First-principles data

cyclo[C(CH2CH3)CH2CH2CH2CH2CH2]* → cyclo[C(CH2CH3)CH2CH2CH2CH2CH]* + H* on Mo(321)
functional: optB88-vdW//rev-vdW-DF2
remark: the same calculation in rev-vdW-DF2 missed its lab check
activation barrier relative to the adsorbed reactant: 0.20 eV